{"formula": "BaPtAl6", "sg": "P4/mmm", "case": "neutral Al interstitial, 32-atom cell", "xc": "SCAN", "electronic density of states near the Fermi level (within about 0.4 eV) [states/eV per atom]": 0.305}
{"formula": "CoIrTiSi (110) surface", "sg": "F4̄3m", "case": "8.3 Å thick film", "xc": "DFT (PBEsol)", "remark": "not the ground state", "magnetization M [μ_B/atom]": 0.07}
{"formula": "Ni₅Ta₂ (110) surface", "sg": "Ibam", "case": "11.0 Å thick film", "xc": "DFT (PBEsol)", "E_surf [J/m²]": 2.54}
{"formula": "wurtz-stannite Cu₂MgSiSe₄", "case": "Pb-for-Si substitution, site fraction 1/4", "xc": "hybrid DFT (HSE06)", "substitutional energy [eV]": 1.33}